Simulation summary

## YMgInS4 in Imma, S vacancy, site 8h at 0 0.02 0.25
HSE06 results
remark: further charges may be stable
(2+/0) transition level above the valence band: 1.53 eV
(2+/0) transition level below the conduction band: 0.19 eV